Simulation summary

Q: What does DFT-PBEsol give for KAlZr$_2$O$_6$ [Amm2, #38]?
A: The effective mass of electrons is 0.63 m_0.

Q: What does DFT-PBEsol give for Cs$_2$SrV$_4$O$_{12}$ [P4/mmm, #123]?
A: The orientationally averaged effective hole mass (harmonic average) is 2.703 m_0.

Q: What does PET-OMat-S (machine-learned potential) give for ordered Si$_{0.75}$Ge$_{0.25}$O$_2$ [Pmmm, #47] (uniaxial strain ∥ [100]: +1%)?
A: The mean atomic volume is 8 Å3/atom.

Q: What does PET-MAD-S 1.6 (machine-learned potential) give for CsPbBr$_2$I [P4/mmm, #123]?
A: The mean atomic volume is 45 Å3/atom.

Q: What does PBE+U give for CsK7Fe2O6 [C2/m]?
A: The mean atomic volume is 23 Å3/atom.

Q: What does PET-OMat-S (machine-learned potential) give for CsCl-type CsAu [Pm-3m]?
A: The shear modulus (VRH average) is 6.43 GPa, the aggregate Young's modulus Y (VRH) is 15.97 GPa, the elastic stiffness c11 is 19.46 GPa, the elastic stiffness c12 is 5.81 GPa, the elastic stiffness c44 is 6.17 GPa and the polycrystalline Poisson's ratio ν (Hill average) is 0.243.

Task: estimate the rVV10 result for VPtS2Se2 [C2/m].
Answer: D(E) averaged from about 0.2 eV below to about 0.2 eV above E$_F$ 0.426 states/eV per atom, spin polarization around the Fermi energy 67.31 % and max. atomic spin moment m$_s$ 1.130 Bohr magnetons

Task: estimate the DFT (r2SCAN) result for Mg$_3$FeSi$_2$O$_8$ [Pmc2$_1$, #26] (under uniaxial strain of +2.25% in the [010] direction, other dimensions fixed) (remark: doubtful).
Answer: total energy per atom referenced to zero strain 4.701 meV per atom

Task: estimate the PBE+D3(BJ) result for ZrCl$_4$ (zirconium(IV) chloride) [P2/c, #13] (uniaxial strain ∥ [100]: +1.2%).
Answer: longest Zr–X distance (X = first-shell neighbor) 2.677 angstrom and average transverse strain -0.338 %

Task: estimate the rev-vdW-DF2 result for PbTe3S [Cm].
Answer: formation enthalpy -0.1 eV per atom

Task: estimate the DFT-PBE result for IrPt$_2$NiGe$_2$ [P$\bar{4}$m2, #115].
Answer: formation enthalpy -0.3 eV per atom

Q: What does DFT-PBE give for SrPbTi$_2$O$_6$ [P4mm, #99]?
A: The mean atomic volume is 13 Å3/atom.

Task: estimate the DFT-PBEsol result for Nb$_5$N$_6$ [P6$_3$/mcm, #193].
Answer: formation enthalpy -1.3 eV per atom

Task: estimate the WC result for CsCl-type CoGa (uniaxial strain ∥ [110]: -1.2%).
Answer: D(E) averaged from about 0.2 eV below to about 0.2 eV above E$_F$ 0.619 states/eV per atom and ⟨v$_F$⟩ 2.723 10⁵ m/s

Q: What does GW (G0W0@PBE) give for NaInF4 [R-3m]?
A: The calculated direct gap E$_g$,dir is 8.157 eV.

Q: What does DFT-PBEsol give for TiWRuAl$_2$ [I4mm, #107] (uniaxial strain ∥ [100]: +2%)?
A: The mean atomic volume is 15 Å3/atom.